Task: estimate the PBEsol result for a (10-10)-oriented Mg2Ir3Sb surface (P-3m1, no. 164) (thickness t = 7.7 Å).
Answer: work function 4.23 eV

Q: What does vdW-DF-cx give for a (100)-oriented CaLa2Pt2 surface (P4/mbm, no. 127) (thickness t = 11.9 Å)?
A: The work function is 2.93 eV.

Task: estimate the PBEsol result for the neutral palladium vacancy in FeCoPd2 (I4/mmm, no. 139) (supercell size: 32 atoms).
Answer: density of states within about 0.4 eV of the Fermi level 0.929 states/eV per atom, spin polarisation near the Fermi level -64.90 %, net spin moment of the cell 43.57 μB and largest spin moment on one atom 3.049 μB

Q: What does HSE06 give for aluminum at the indium position (site 1 of 2) in Sc12TiIn3 (P4/mmm, no. 123) (sublattice concentration 1/6) (remark: doubtful: it includes the strain energy of another functional's geometry)?
A: The substitution energy is 0.17 eV.